Calculated properties

[DFT-r2SCAN] ordered MgHf₀.₅Zr₀.₅N₂ [P2/m, No. 10], -2% equibiaxial strain in (001): hole mass (harmonic mean over directions) = 0.483 m_e, energy relative to the unstrained cell = 13.93 meV/atom, mean in-plane stress, positive in tension = -10.20 GPa
[SCAN] MgLi₂SiS₄ [I-42m, No. 121]: hole mass (harmonic mean over directions) = 1.440 m_e
[DFT-r2SCAN] Cd2HgZnSe4 [Imm2]: hole mass (harmonic mean over directions) = 0.166 m_e, energy relative to the Amm2 order = -1.829 meV/atom
[r2SCAN-L] Ca₃Ti₂O₇ [Imm2, No. 44]: hole mass (harmonic mean over directions) = 1.477 m_e